{"compound": "YAu2", "space_group": "I4/mmm", "system": "on the lattice of ScAu2", "method": "DFT (LDA)", "lowest optical phonon frequency at Γ (imaginary shown as negative) [cm-1]": 122.7}